First-principles data

Task: estimate the r²SCAN result for a monoclinic O10 P3 Pb2(010) slab (#8).
Answer: work function 7.65 eV

Task: estimate the r2SCAN+rVV10 result for a tetragonal Ga1 Rh1 Sc2(102) slab (#123).
Answer: work function 3.89 eV

Q: What does r2SCAN+rVV10 give for a tetragonal Sn1 Te2(112) slab (#140)?
A: The work function is 4.38 eV.

Q: What does r²SCAN give for the (11-20) surface of YbMo6S8 (R-3)?
A: The work function is 5.25 eV.

Task: estimate the r²SCAN result for a rhombohedral Cu3 Mg2 Pd1(11-23) slab (#166).
Answer: work function 4.11 eV

Q: What does r²SCAN give for the (110) surface of Ba3Ge5 (Cmcm)?
A: The work function is 2.68 eV.

Task: estimate the r²SCAN result for a monoclinic Ca7 Li1 O16 V8(010) slab (#12).
Answer: work function 1.91 eV

Task: estimate the r²SCAN result for the (01-12) surface of Al2Ti5N3 (R-3m).
Answer: work function 3.76 eV